The reaction O-H* + Ru(chd)(CO)3 → O-Ru(CO)3(chd·H)* (Ru(chd)(CO)3 = tricarbonyl(1,3-cyclohexadiene)ruthenium) at a full inhibitor layer of (dimethylamino)trimethylsilane (bound by SiMe3(NMe2) + H* → SiC3H9* + C2H7N; 2.8 per nm²) on amorphous SiO<sub>2</sub> surface with an OH density of 4.1 nm⁻² (1.45 nm² supercell, gas pressure 10 Pa) was studied in transition-state theory on optB88-vdW//r2SCAN+rVV10 (remark: not checked against measurements; from a constrained structure, not a true saddle; one patch of a glass that a learned potential made; the slab has a lower form; with estimated vibrations), where its log10 k<sub>fwd</sub> (k<sub>fwd</sub> in s⁻¹, adsorbed reactant) at 250 °C equals -32.3.